## SiO₂/GaN(1-100) interface with a nearby oxygen vacancy, a-SiO₂ side, 5.4 Å from interface 2, site with 2 Si nearest neighbors
HISS results
remark: one site in one model; the same calculation in HSE06 missed its lab check
transition level above valence band of GaN (+2/0): 1.01 eV

## H interstitial near the Al₂O₃/GaN(0001) interface, in a-Al₂O₃, 2.0 Å from interface 2 with the N face (000-1) of GaN, relaxed with 1 O bond(s) at charge +1 and 2 Al bond(s) at charge -1
HSE06 hybrid DFT results
remark: one site in one model; one charge is only metastable; this method missed its lab check
transition level above valence band of GaN (+1/0): 4.17 eV
transition level below conduction band of GaN (+1/0): -0.96 eV
transition level above valence band of amorphous Al2O3 (+1/0): 5.40 eV
transition level below conduction band of amorphous Al2O3 (+1/0): 0.04 eV